Relaxed structures from a DFT study of interstitial Rh in HfO2 (P21/c)

They can include metastable forms and reference structures, such as a clean host or a free molecule. Learned potentials proposed many of the starting structures, and made any amorphous part.

A periodic cell (Hf48O96Rh, charge +2, net moment 1 μB), relaxed in HSE06:
145
Lattice="-4.2463 10.3485 -5.2284 4.2463 10.3485 5.2284 11.134 -5.1742 -5.2284" pbc="T T T"
Hf 7.786 7.551 -8.929
O 6.205 6.436 -7.964
O 6.695 3.934 -7.746
O 6.687 9.097 -7.739
O 8.52 1.716 -7.043
O 3.387 6.901 -7.016
O 8.527 6.888 -7.046
Hf 5.135 2.819 -6.766
Hf 5.115 7.982 -6.751
Hf -0.016 7.968 -6.741
Hf 7.333 0.224 -6.305
Hf 2.214 5.386 -6.302
Hf 7.353 5.391 -6.313
Hf 2.207 10.561 -6.303
Hf 7.342 10.563 -6.321
O 9.049 -0.885 -6.022
O 3.939 4.3 -6.035
O 9.079 4.309 -6.018
O -1.211 9.465 -6.029
O 3.935 9.49 -6.037
O 9.062 9.481 -6.032
O 10.871 -3.846 -5.362
O 5.778 11.695 -5.351
O 5.768 1.347 -5.34
O 10.894 1.329 -5.336
O 0.634 6.498 -5.322
O 5.78 6.507 -5.346
O 10.939 6.509 -5.307
O 0.626 11.672 -5.333
O 10.903 11.671 -5.345
O 6.262 3.851 -5.123
O 1.107 9.015 -5.11
O 6.253 9.024 -5.134
O 8.084 0.881 -4.428
O 2.953 6.032 -4.419
O 8.099 6.057 -4.427
O -2.191 11.213 -4.438
O 2.949 11.222 -4.421
O 8.083 11.236 -4.439
Hf 4.681 4.962 -4.154
Hf 4.674 10.137 -4.155
Hf 9.786 -0.223 -4.137
Hf 9.8 4.969 -4.131
Hf -0.465 10.131 -4.143
Hf 9.784 10.151 -4.144
Hf 9.801 15.337 -4.129
Hf 11.992 2.327 -3.721
Hf 6.895 2.378 -3.705
Hf 1.772 7.541 -3.706
Hf 6.904 7.555 -3.716
Hf 11.976 7.623 -3.695
Hf 1.753 12.703 -3.691
Hf 6.904 12.727 -3.699
Hf 12.031 12.722 -3.7
O 8.61 -1.712 -3.405
O 3.504 3.454 -3.418
O 8.634 3.458 -3.411
O -1.639 8.634 -3.411
O 3.501 8.622 -3.44
O 8.618 8.647 -3.416
O -1.632 13.807 -3.414
O 3.466 13.791 -3.391
O 8.623 13.83 -3.439
O 5.327 1.256 -2.725
O 10.454 1.257 -2.73
O 0.201 6.426 -2.717
O 5.336 6.428 -2.743
O 10.423 6.447 -2.672
O 0.193 11.589 -2.711
O 5.342 11.61 -2.744
O 10.456 11.611 -2.731
O 5.314 16.77 -2.687
O 5.798 -1.254 -2.485
O 0.68 3.917 -2.498
O 5.807 3.918 -2.503
O 10.957 3.938 -2.478
O 0.682 9.087 -2.493
O 5.82 9.101 -2.541
O 10.936 9.096 -2.507
O 0.678 14.26 -2.497
O 5.792 14.261 -2.484
O 2.501 1.716 -1.817
O 7.631 1.72 -1.81
O 12.788 1.72 -1.836
O 2.525 6.886 -1.823
O 7.622 6.909 -1.8
O 12.727 6.901 -1.755
O 2.511 12.041 -1.789
O 7.668 12.08 -1.837
O 2.516 17.224 -1.812
Hf 4.259 7.941 -1.58
Hf -0.859 2.847 -1.507
Hf 4.239 2.796 -1.523
Hf 9.326 2.785 -1.528
Hf -0.899 7.971 -1.527
Hf 9.334 7.997 -1.527
Hf -0.897 13.149 -1.528
Hf 4.23 13.144 -1.529
Hf 6.521 10.57 -1.155
Hf 1.335 0.206 -1.097
Hf 1.348 5.398 -1.091
Hf 6.46 5.38 -1.093
Hf 1.333 10.534 -1.099
Hf 1.35 15.72 -1.084
Hf 11.347 5.4 -0.908
O 3.05 4.293 -0.8
O 8.193 4.317 -0.793
O 13.223 4.284 -0.812
O 3.1 9.471 -0.828
O 8.215 9.52 -0.822
O 3.051 14.635 -0.789
O 4.937 11.662 -0.156
O 4.883 6.494 -0.119
O 9.907 6.556 -0.034
O 5.474 8.967 0.034
O 0.24 3.846 0.108
O 5.366 3.827 0.112
O 0.264 9.02 0.134
O 10.498 9.029 0.12
O 0.231 14.2 0.117
O 5.357 14.176 0.123
O 0.195 19.363 0.079
O 10.444 3.86 0.157
O 7.165 6.003 0.823
O 2.085 6.06 0.794
O 12.28 6.052 0.828
O 2.158 11.239 0.812
O 7.187 11.205 0.793
O 2.072 16.39 0.804
Hf 4.033 10.123 0.908
Hf 3.801 4.95 1.077
Hf 8.92 10.143 1.094
Hf 3.792 15.308 1.093
Hf 8.86 4.953 1.155
Hf 6.047 7.526 1.527
Hf 6.054 12.737 1.528
Hf 11.121 7.582 1.58
O 2.653 8.622 1.755
O 7.759 8.614 1.801
O 2.593 13.803 1.836
O 4.444 6.427 2.507
O 4.423 11.584 2.479
Rh 2.123 10.349 2.614
O 4.957 9.076 2.672
Hf 3.405 7.9 3.695

A periodic cell (Hf48O96Rh, charge +1), relaxed in HSE06:
145
Lattice="-4.2463 10.3485 -5.2284 4.2463 10.3485 5.2284 11.134 -5.1742 -5.2284" pbc="T T T"
Hf 7.786 7.549 -8.933
O 6.207 6.432 -7.973
O 6.692 3.931 -7.748
O 6.69 9.085 -7.738
O 8.518 1.72 -7.046
O 3.394 6.891 -7.031
O 8.527 6.885 -7.045
Hf 5.13 2.817 -6.768
Hf 5.115 7.98 -6.758
Hf -0.016 7.969 -6.743
Hf 7.344 0.217 -6.314
Hf 2.213 5.388 -6.303
Hf 7.351 5.389 -6.317
Hf 2.199 10.552 -6.304
Hf 7.34 10.564 -6.325
O 9.068 -0.875 -6.039
O 3.929 4.294 -6.029
O 9.069 4.304 -6.017
O -1.199 9.47 -6.029
O 3.929 9.476 -6.032
O 9.063 9.48 -6.035
O 10.883 -3.85 -5.372
O 5.768 1.338 -5.351
O 5.779 6.51 -5.353
O 10.893 1.337 -5.333
O 0.636 6.501 -5.324
O 10.931 6.502 -5.303
O 0.639 11.675 -5.325
O 5.773 11.685 -5.35
O 10.901 11.679 -5.35
O 6.249 3.848 -5.131
O 1.109 9.014 -5.103
O 6.251 9.023 -5.132
O 8.081 0.869 -4.436
O 2.959 6.047 -4.424
O 8.087 6.054 -4.427
O -2.182 11.219 -4.439
O 2.958 11.23 -4.427
O 8.082 11.232 -4.44
Hf 4.688 4.972 -4.152
Hf 4.674 10.135 -4.153
Hf 9.793 -0.224 -4.145
Hf 9.782 4.947 -4.114
Hf -0.464 10.134 -4.139
Hf 9.789 10.147 -4.147
Hf 9.794 15.331 -4.144
Hf 6.879 2.365 -3.716
Hf 11.996 2.354 -3.697
Hf 1.772 7.543 -3.698
Hf 6.903 7.555 -3.713
Hf 11.984 7.588 -3.684
Hf 1.757 12.706 -3.688
Hf 6.903 12.724 -3.702
Hf 12.027 12.727 -3.707
O 8.613 -1.717 -3.414
O 3.524 3.484 -3.398
O 8.576 3.451 -3.424
O -1.64 8.639 -3.411
O 3.493 8.633 -3.425
O 8.615 8.647 -3.417
O -1.631 13.803 -3.41
O 3.467 13.799 -3.389
O 8.621 13.827 -3.432
O 10.449 1.235 -2.728
O 5.311 1.251 -2.727
O 0.197 6.438 -2.718
O 5.331 6.436 -2.74
O 10.402 6.437 -2.681
O 0.195 11.593 -2.708
O 5.341 11.61 -2.747
O 10.458 11.61 -2.737
O 5.318 16.771 -2.694
O 5.803 -1.261 -2.488
O 0.685 3.94 -2.5
O 5.822 3.924 -2.501
O 10.811 3.879 -2.453
O 0.681 9.092 -2.483
O 5.816 9.101 -2.534
O 10.933 9.093 -2.508
O 0.675 14.262 -2.49
O 5.792 14.262 -2.481
O 2.557 1.724 -1.803
O 7.61 1.691 -1.83
O 12.778 1.729 -1.823
O 2.521 6.892 -1.813
O 7.623 6.906 -1.804
O 2.513 12.045 -1.796
O 7.667 12.073 -1.839
O 2.518 17.225 -1.811
O 12.717 6.93 -1.745
Hf 4.25 7.961 -1.557
Hf -0.862 2.821 -1.53
Hf 4.255 2.81 -1.512
Hf 9.296 2.771 -1.52
Hf -0.899 7.974 -1.523
Hf 9.342 7.989 -1.526
Hf -0.893 13.145 -1.52
Hf 4.231 13.148 -1.526
Hf 1.352 0.228 -1.113
Hf 1.341 5.4 -1.083
Hf 6.457 5.388 -1.09
Hf 1.339 10.54 -1.084
Hf 6.512 10.568 -1.145
Hf 1.344 15.725 -1.081
Hf 11.363 5.363 -0.964
O 3.053 4.306 -0.792
O 8.17 4.304 -0.782
O 13.21 4.263 -0.799
O 3.1 9.485 -0.813
O 8.207 9.505 -0.818
O 3.052 14.64 -0.788
O 4.944 11.672 -0.163
O 4.879 6.502 -0.115
O 9.917 6.541 -0.053
O 0.241 3.838 0.105
O 5.366 3.837 0.123
O 0.25 9.025 0.145
O 5.463 8.983 0.053
O 10.501 9.021 0.115
O 0.232 14.193 0.122
O 5.361 14.187 0.122
O 0.203 19.37 0.075
O 10.436 3.852 0.163
O 2.066 6.05 0.811
O 7.173 6.019 0.819
O 12.279 6.039 0.814
O 7.21 11.22 0.783
O 2.17 11.26 0.8
O 2.071 16.392 0.807
Hf 4.017 10.161 0.965
Hf 3.79 4.958 1.086
Hf 8.868 4.955 1.146
Hf 8.923 10.135 1.09
Hf 3.794 15.308 1.098
Hf 6.038 7.534 1.526
Hf 6.084 12.752 1.521
Hf 11.13 7.562 1.558
O 2.663 8.594 1.746
O 7.757 8.618 1.804
O 2.602 13.794 1.823
O 4.447 6.431 2.508
O 4.569 11.645 2.454
Rh 2.123 10.349 2.615
O 4.978 9.086 2.682
Hf 3.396 7.935 3.684

A periodic cell (Hf48O96Rh, charge -1), relaxed in HSE06:
145
Lattice="-4.2463 10.3485 -5.2284 4.2463 10.3485 5.2284 11.134 -5.1742 -5.2284" pbc="T T T"
Hf 7.736 7.513 -8.848
Rh 8.327 4.877 -8.654
O 6.016 6.512 -7.893
O 6.699 3.911 -7.727
O 6.65 9.126 -7.722
O 8.518 1.711 -7.065
O 3.344 6.932 -7.01
O 8.411 7.099 -6.856
Hf 5.111 2.818 -6.768
Hf -0.017 7.977 -6.751
Hf 5.1 7.986 -6.732
Hf 7.335 0.22 -6.322
Hf 2.211 5.398 -6.313
Hf 7.342 5.443 -6.29
Hf 2.235 10.566 -6.334
Hf 7.331 10.567 -6.312
O 9.046 -0.874 -6.032
O 3.927 4.311 -6.027
O 9.048 4.27 -6.002
O -1.186 9.485 -6.029
O 3.935 9.509 -6.013
O 9.083 9.545 -6.026
O 10.884 -3.845 -5.373
O 5.765 1.337 -5.359
O 10.89 1.331 -5.353
O 10.902 11.616 -5.362
O 0.692 11.675 -5.364
O 0.63 6.496 -5.336
O 5.742 6.53 -5.29
O 10.887 6.49 -5.342
O 5.77 11.692 -5.342
O 6.233 3.854 -5.114
O 1.168 8.998 -5.137
O 6.251 9.03 -5.101
O -1.96 11.485 -4.569
O 8.082 0.897 -4.449
O 2.946 6.041 -4.418
O 8.079 6.035 -4.388
O 2.962 11.226 -4.419
O 8.079 11.229 -4.415
Hf -0.354 10.151 -4.172
Hf 9.854 15.339 -4.153
Hf 9.79 -0.217 -4.139
Hf 4.672 4.965 -4.135
Hf 9.803 4.954 -4.139
Hf 4.673 10.138 -4.134
Hf 9.796 10.132 -4.145
Hf 12.047 12.631 -3.763
Hf 6.9 2.383 -3.713
Hf 12.015 2.374 -3.712
Hf 1.768 7.536 -3.692
Hf 6.895 7.547 -3.69
Hf 12.027 7.538 -3.699
Hf 1.788 12.729 -3.698
Hf 6.918 12.739 -3.704
O -1.412 8.356 -3.551
O 8.573 -1.664 -3.394
O 3.487 3.466 -3.412
O 8.611 3.468 -3.404
O 3.495 8.625 -3.414
O 8.619 8.627 -3.419
O -1.661 13.842 -3.358
O 3.503 13.81 -3.416
O 8.626 13.829 -3.411
O 5.336 1.263 -2.75
O 10.439 1.272 -2.74
O 0.232 6.38 -2.71
O 5.324 6.425 -2.707
O 10.454 6.433 -2.724
O 0.228 11.624 -2.72
O 5.344 11.609 -2.73
O 10.454 11.599 -2.742
O 5.313 16.782 -2.727
O 5.789 -1.243 -2.508
O 0.689 3.891 -2.497
O 5.798 3.918 -2.494
O 10.928 3.924 -2.505
O 0.712 9.102 -2.489
O 5.804 9.091 -2.498
O 10.935 9.091 -2.504
O 0.69 14.266 -2.507
O 5.813 14.276 -2.503
O 2.544 1.669 -1.878
O 7.647 1.72 -1.824
O 12.738 1.723 -1.817
O 2.521 6.874 -1.804
O 7.635 6.893 -1.798
O 12.765 6.894 -1.815
O 2.537 12.059 -1.812
O 7.648 12.073 -1.812
O 2.505 17.239 -1.801
Hf -0.894 2.804 -1.524
Hf 4.229 2.791 -1.536
Hf 9.362 2.809 -1.53
Hf -0.889 7.959 -1.542
Hf 4.23 7.971 -1.523
Hf 9.364 7.97 -1.53
Hf 4.25 13.145 -1.533
Hf -0.91 13.169 -1.507
Hf 1.335 0.221 -1.079
Hf 1.328 5.368 -1.077
Hf 6.452 5.389 -1.077
Hf 11.598 5.392 -1.076
Hf 1.336 10.57 -1.085
Hf 6.468 10.562 -1.096
Hf 1.34 15.709 -1.107
O 3.039 4.27 -0.786
O 8.172 4.301 -0.796
O 13.285 4.305 -0.814
O 3.058 9.477 -0.802
O 8.183 9.475 -0.811
O 3.071 14.637 -0.816
O 4.883 6.505 -0.107
O 10.004 6.51 -0.108
O 4.894 11.672 -0.118
O 0.152 19.234 0.003
O 0.213 3.831 0.123
O 5.357 3.838 0.117
O 10.491 3.852 0.113
O 0.246 9.015 0.109
O 5.373 9.015 0.104
O 10.49 9.02 0.109
O 0.236 14.16 0.107
O 5.375 14.182 0.109
O 2.068 6.047 0.799
O 7.195 6.042 0.811
O 12.335 6.074 0.799
O 2.078 11.22 0.802
O 7.212 11.222 0.776
O 2.056 16.29 0.795
Hf 3.774 4.939 1.097
Hf 8.922 4.968 1.086
Hf 3.8 10.129 1.084
Hf 8.921 10.132 1.081
Hf 3.81 15.283 1.085
Hf 6.012 7.55 1.528
Hf 11.148 7.551 1.533
Hf 6.025 12.705 1.52
O 2.605 8.633 1.797
O 7.735 8.634 1.812
O 2.623 13.789 1.806
O 4.442 6.425 2.492
O 4.451 11.599 2.497
O 4.933 9.097 2.7
Hf 3.335 7.955 3.673

A periodic cell (Hf48O96Rh, charge +2, net moment 1 μB), relaxed in DD-r2SCAN (22% exact exchange):
145
Lattice="-4.2408 10.328 -5.2028 4.2408 10.328 5.2028 11.0645 -5.164 -5.2028" pbc="T T T"
Hf 7.72 7.539 -8.886
O 6.146 6.422 -7.918
O 6.646 3.928 -7.711
O 6.638 9.081 -7.705
O 8.444 1.731 -6.99
O 3.334 6.909 -6.961
O 8.451 6.895 -6.993
Hf 5.091 2.811 -6.729
Hf -0.035 7.95 -6.707
Hf 5.072 7.962 -6.716
Hf 7.276 0.22 -6.273
Hf 2.183 5.372 -6.27
Hf 7.297 5.378 -6.282
Hf 2.176 10.537 -6.272
Hf 7.286 10.538 -6.29
O 8.997 -0.868 -6.006
O 3.916 4.314 -6.022
O 9.031 4.321 -6.006
O -1.208 9.468 -6.018
O 3.913 9.494 -6.027
O 9.013 9.481 -6.017
O 10.794 -3.838 -5.332
O 5.718 1.346 -5.307
O 10.818 1.328 -5.304
O 0.609 6.489 -5.291
O 5.73 6.496 -5.314
O 10.862 6.497 -5.276
O 10.827 11.65 -5.313
O 0.6 11.652 -5.302
O 5.728 11.673 -5.32
O 6.223 3.84 -5.102
O 1.093 8.997 -5.09
O 6.214 9.003 -5.113
O 8.017 0.859 -4.387
O 2.909 5.999 -4.377
O 8.031 6.024 -4.386
O -2.208 11.172 -4.398
O 2.907 11.179 -4.382
O 8.016 11.193 -4.397
Hf 9.728 -0.22 -4.115
Hf 4.647 4.955 -4.132
Hf 9.74 4.961 -4.109
Hf -0.474 10.115 -4.122
Hf 4.64 10.121 -4.134
Hf 9.726 10.134 -4.121
Hf 9.741 15.307 -4.104
Hf 11.921 2.327 -3.701
Hf 6.85 2.377 -3.686
Hf 1.751 7.53 -3.688
Hf 6.858 7.543 -3.697
Hf 11.907 7.61 -3.68
Hf 1.731 12.682 -3.675
Hf 6.858 12.706 -3.679
Hf 11.96 12.7 -3.682
O 8.571 -1.728 -3.404
O 3.491 3.425 -3.421
O 8.596 3.431 -3.411
O -1.628 8.598 -3.411
O 3.488 8.584 -3.443
O 8.581 8.608 -3.417
O 3.455 13.742 -3.395
O -1.622 13.761 -3.414
O 8.582 13.784 -3.432
O 5.286 1.252 -2.706
O 10.388 1.254 -2.711
O 0.185 6.411 -2.699
O 5.297 6.412 -2.724
O 10.361 6.431 -2.654
O 0.177 11.565 -2.693
O 5.302 11.585 -2.727
O 10.391 11.587 -2.712
O 5.274 16.735 -2.668
O 5.767 -1.248 -2.477
O 0.675 3.91 -2.491
O 5.777 3.913 -2.496
O 10.904 3.933 -2.467
O 0.677 9.071 -2.486
O 5.79 9.086 -2.533
O 10.882 9.079 -2.497
O 0.673 14.234 -2.49
O 5.761 14.235 -2.474
O 2.467 1.734 -1.79
O 7.572 1.74 -1.781
O 12.709 1.732 -1.811
O 2.492 6.893 -1.797
O 7.564 6.918 -1.771
O 2.481 12.037 -1.769
O 7.609 12.078 -1.806
O 2.482 17.213 -1.785
O 12.656 6.891 -1.739
Hf 4.234 7.922 -1.572
Hf -0.858 2.838 -1.501
Hf 4.214 2.788 -1.515
Hf 9.279 2.778 -1.518
Hf -0.897 7.953 -1.518
Hf 9.284 7.978 -1.517
Hf -0.896 13.121 -1.519
Hf 4.206 13.115 -1.522
Hf 6.485 10.546 -1.151
Hf 1.324 0.203 -1.092
Hf 1.336 5.385 -1.086
Hf 6.424 5.366 -1.088
Hf 1.322 10.514 -1.097
Hf 1.338 15.687 -1.08
Hf 11.286 5.387 -0.9
O 3.046 4.305 -0.814
O 8.167 4.334 -0.808
O 13.159 4.279 -0.802
O 3.094 9.468 -0.841
O 8.19 9.524 -0.838
O 3.047 14.627 -0.805
O 4.911 11.645 -0.154
O 4.852 6.485 -0.114
O 9.853 6.544 -0.028
O 5.451 8.949 0.03
O 0.245 3.836 0.103
O 5.346 3.819 0.105
O 0.269 9.003 0.131
O 10.452 9.008 0.116
O 5.336 14.148 0.118
O 0.236 14.171 0.112
O 0.202 19.323 0.075
O 10.394 3.848 0.155
O 2.066 6.033 0.805
O 7.114 5.969 0.839
O 12.21 6.024 0.843
O 2.146 11.213 0.804
O 7.137 11.158 0.81
O 2.05 16.339 0.816
Hf 4.018 10.106 0.902
Hf 3.787 4.945 1.072
Hf 8.881 10.127 1.09
Hf 3.778 15.282 1.089
Hf 8.819 4.946 1.153
Hf 6.02 7.514 1.518
Hf 6.026 12.715 1.519
Hf 11.07 7.571 1.573
O 2.649 8.602 1.74
O 7.74 8.575 1.772
O 2.596 13.761 1.813
O 4.423 6.413 2.499
O 4.401 11.56 2.468
Rh 2.12 10.328 2.602
O 4.943 9.061 2.655
Hf 3.397 7.883 3.682

A periodic cell (Hf48O96Rh, charge +1), relaxed in DD-r2SCAN (22% exact exchange):
145
Lattice="-4.2408 10.328 -5.2028 4.2408 10.328 5.2028 11.0645 -5.164 -5.2028" pbc="T T T"
Hf 7.721 7.537 -8.89
O 6.147 6.417 -7.927
O 6.644 3.924 -7.714
O 6.641 9.07 -7.705
O 8.443 1.735 -6.994
O 3.343 6.897 -6.978
O 8.451 6.891 -6.993
Hf 5.087 2.808 -6.732
Hf -0.034 7.95 -6.71
Hf 5.072 7.961 -6.724
Hf 7.288 0.213 -6.283
Hf 2.183 5.374 -6.272
Hf 7.295 5.375 -6.287
Hf 2.168 10.527 -6.274
Hf 7.284 10.539 -6.294
O 9.018 -0.858 -6.025
O 3.907 4.306 -6.015
O 9.022 4.316 -6.006
O -1.196 9.472 -6.017
O 3.906 9.478 -6.021
O 9.015 9.48 -6.021
O 10.807 -3.843 -5.343
O 5.718 1.336 -5.318
O 10.817 1.336 -5.301
O 0.611 6.491 -5.293
O 5.729 6.498 -5.321
O 10.854 6.49 -5.273
O 0.613 11.654 -5.295
O 5.724 11.661 -5.319
O 10.826 11.657 -5.318
O 6.21 3.838 -5.11
O 1.095 8.994 -5.083
O 6.212 9.001 -5.111
O 8.014 0.847 -4.395
O 2.917 6.014 -4.384
O 8.02 6.02 -4.387
O -2.199 11.176 -4.399
O 2.917 11.186 -4.389
O 8.016 11.19 -4.399
Hf 9.734 -0.222 -4.123
Hf 9.723 4.94 -4.094
Hf 4.655 4.965 -4.13
Hf -0.472 10.117 -4.118
Hf 4.64 10.118 -4.133
Hf 9.732 10.129 -4.125
Hf 9.735 15.301 -4.12
Hf 6.833 2.363 -3.697
Hf 11.924 2.353 -3.678
Hf 1.751 7.531 -3.68
Hf 6.857 7.542 -3.695
Hf 11.916 7.576 -3.669
Hf 1.736 12.684 -3.673
Hf 6.857 12.702 -3.683
Hf 11.956 12.704 -3.689
O 8.575 -1.733 -3.414
O 8.54 3.423 -3.426
O 3.513 3.453 -3.401
O -1.628 8.601 -3.412
O 3.48 8.595 -3.427
O 8.579 8.608 -3.418
O -1.619 13.757 -3.411
O 3.455 13.75 -3.393
O 8.58 13.781 -3.425
O 5.271 1.245 -2.708
O 10.382 1.231 -2.708
O 0.182 6.422 -2.699
O 5.292 6.42 -2.721
O 10.342 6.421 -2.664
O 0.179 11.568 -2.69
O 5.301 11.585 -2.729
O 10.393 11.585 -2.718
O 5.278 16.736 -2.676
O 5.772 -1.256 -2.481
O 0.682 3.933 -2.494
O 5.793 3.919 -2.494
O 0.676 9.075 -2.477
O 5.786 9.084 -2.526
O 10.878 9.076 -2.499
O 0.671 14.235 -2.484
O 5.763 14.235 -2.472
O 10.757 3.87 -2.443
O 2.524 1.741 -1.776
O 7.551 1.711 -1.801
O 12.699 1.739 -1.8
O 2.489 6.897 -1.788
O 7.567 6.912 -1.776
O 2.484 12.039 -1.777
O 7.609 12.07 -1.809
O 2.485 17.212 -1.784
O 12.648 6.92 -1.729
Hf -0.86 2.811 -1.524
Hf 4.231 2.801 -1.505
Hf 9.249 2.762 -1.51
Hf 4.226 7.942 -1.549
Hf -0.897 7.955 -1.514
Hf 9.293 7.969 -1.517
Hf -0.892 13.115 -1.513
Hf 4.207 13.118 -1.519
Hf 1.341 0.224 -1.108
Hf 1.33 5.386 -1.078
Hf 6.421 5.374 -1.085
Hf 1.329 10.519 -1.081
Hf 6.476 10.544 -1.141
Hf 1.332 15.691 -1.077
Hf 11.305 5.348 -0.958
O 3.05 4.318 -0.806
O 8.143 4.318 -0.798
O 13.147 4.256 -0.79
O 3.094 9.482 -0.826
O 8.181 9.507 -0.833
O 3.048 14.63 -0.803
O 4.917 11.653 -0.159
O 4.849 6.493 -0.109
O 9.865 6.528 -0.048
O 5.44 8.964 0.049
O 0.247 3.828 0.099
O 5.346 3.828 0.116
O 0.257 9.007 0.141
O 10.456 8.999 0.11
O 0.238 14.163 0.116
O 5.341 14.159 0.117
O 0.21 19.33 0.071
O 10.388 3.839 0.16
O 2.047 6.022 0.823
O 7.123 5.985 0.834
O 12.211 6.01 0.827
O 2.158 11.236 0.791
O 7.162 11.174 0.799
O 2.049 16.34 0.819
Hf 4 10.144 0.959
Hf 8.829 4.948 1.142
Hf 3.776 4.951 1.081
Hf 8.884 10.118 1.086
Hf 3.78 15.281 1.092
Hf 6.012 7.523 1.518
Hf 6.056 12.73 1.511
Hf 11.079 7.55 1.55
O 2.657 8.572 1.73
O 7.738 8.58 1.777
O 2.606 13.753 1.801
O 4.548 11.622 2.444
O 4.426 6.416 2.5
Rh 2.12 10.328 2.602
O 4.962 9.071 2.665
Hf 3.389 7.916 3.671

A periodic cell (Hf48O96Rh, charge -1), relaxed in DD-r2SCAN (22% exact exchange):
145
Lattice="-4.2408 10.328 -5.2028 4.2408 10.328 5.2028 11.0645 -5.164 -5.2028" pbc="T T T"
Hf 7.673 7.5 -8.803
Rh 8.269 4.879 -8.61
O 5.958 6.491 -7.849
O 6.646 3.899 -7.691
O 6.599 9.109 -7.687
O 8.444 1.726 -7.015
O 3.293 6.938 -6.957
O 8.335 7.101 -6.801
Hf 5.068 2.808 -6.732
Hf -0.036 7.958 -6.715
Hf 5.055 7.968 -6.696
Hf 7.28 0.216 -6.291
Hf 2.18 5.384 -6.282
Hf 7.285 5.43 -6.259
Hf 2.204 10.542 -6.304
Hf 7.276 10.541 -6.281
O 8.999 -0.853 -6.019
O 3.904 4.322 -6.014
O 8.996 4.276 -5.985
O -1.188 9.48 -6.011
O 3.914 9.511 -6
O 9.035 9.545 -6.01
O 10.811 -3.835 -5.34
O 5.715 1.336 -5.327
O 10.815 1.33 -5.32
O 0.605 6.485 -5.303
O 5.693 6.519 -5.259
O 10.811 6.478 -5.31
O 10.827 11.598 -5.329
O 0.672 11.655 -5.335
O 5.72 11.67 -5.309
O 6.193 3.845 -5.092
O 1.152 8.979 -5.116
O 6.211 9.01 -5.079
O -1.958 11.471 -4.554
O 8.016 0.876 -4.409
O 2.904 6.01 -4.379
O 2.919 11.182 -4.376
O 8.012 11.186 -4.373
O 8.012 6.002 -4.348
Hf -0.363 10.137 -4.152
Hf 9.733 -0.214 -4.117
Hf 9.744 4.945 -4.117
Hf 4.638 4.958 -4.114
Hf 4.639 10.121 -4.112
Hf 9.737 10.115 -4.122
Hf 9.791 15.309 -4.13
Hf 6.854 2.382 -3.695
Hf 11.945 2.372 -3.692
Hf 1.746 7.524 -3.674
Hf 6.85 7.535 -3.672
Hf 11.956 7.527 -3.681
Hf 11.976 12.611 -3.742
Hf 1.767 12.707 -3.68
Hf 6.87 12.716 -3.686
O -1.411 8.331 -3.544
O 8.534 -1.68 -3.393
O 3.473 3.441 -3.414
O 8.573 3.441 -3.402
O 3.481 8.588 -3.414
O 8.581 8.588 -3.42
O 3.49 13.762 -3.416
O 8.585 13.782 -3.411
O -1.657 13.804 -3.347
O 5.297 1.258 -2.732
O 10.375 1.266 -2.72
O 0.216 6.366 -2.69
O 5.284 6.41 -2.688
O 10.389 6.417 -2.705
O 0.212 11.602 -2.702
O 5.302 11.583 -2.711
O 10.389 11.574 -2.722
O 5.273 16.746 -2.707
O 5.759 -1.239 -2.499
O 0.685 3.885 -2.489
O 5.768 3.911 -2.485
O 10.874 3.918 -2.497
O 0.705 9.087 -2.482
O 5.774 9.074 -2.49
O 10.881 9.074 -2.496
O 0.684 14.24 -2.498
O 5.783 14.249 -2.495
O 2.518 1.678 -1.866
O 7.59 1.737 -1.796
O 12.657 1.74 -1.788
O 2.489 6.878 -1.778
O 7.579 6.899 -1.77
O 12.683 6.901 -1.787
O 2.504 12.056 -1.783
O 7.59 12.068 -1.786
O 2.473 17.224 -1.773
Hf -0.892 2.794 -1.516
Hf 4.205 2.781 -1.528
Hf 9.313 2.8 -1.52
Hf -0.886 7.939 -1.533
Hf 4.205 7.951 -1.514
Hf 9.315 7.951 -1.521
Hf -0.911 13.14 -1.496
Hf 4.225 13.116 -1.524
Hf 1.325 0.222 -1.075
Hf 1.316 5.353 -1.07
Hf 6.415 5.375 -1.071
Hf 11.535 5.378 -1.071
Hf 1.324 10.547 -1.079
Hf 6.431 10.538 -1.092
Hf 1.328 15.675 -1.1
O 3.032 4.274 -0.795
O 8.143 4.313 -0.808
O 13.233 4.316 -0.826
O 3.053 9.478 -0.815
O 8.155 9.475 -0.825
O 3.067 14.63 -0.829
O 4.851 6.493 -0.1
O 9.949 6.499 -0.102
O 4.862 11.651 -0.112
O 0.16 19.198 0.005
O 0.219 3.821 0.12
O 5.336 3.83 0.114
O 10.445 3.843 0.108
O 0.251 8.994 0.104
O 5.352 8.994 0.1
O 10.445 9 0.105
O 0.24 14.131 0.102
O 5.353 14.154 0.104
O 2.047 6.018 0.813
O 7.148 6.011 0.826
O 12.263 6.042 0.813
O 2.055 11.177 0.817
O 7.166 11.181 0.785
O 2.033 16.239 0.812
Hf 3.76 4.933 1.095
Hf 8.883 4.961 1.082
Hf 3.785 10.112 1.081
Hf 8.882 10.115 1.076
Hf 3.795 15.257 1.082
Hf 5.985 7.538 1.522
Hf 11.095 7.539 1.527
Hf 5.998 12.683 1.509
O 2.612 8.596 1.773
O 7.714 8.599 1.788
O 2.629 13.741 1.78
O 4.421 6.41 2.486
O 4.429 11.575 2.491
O 4.922 9.082 2.684
Hf 3.332 7.937 3.659
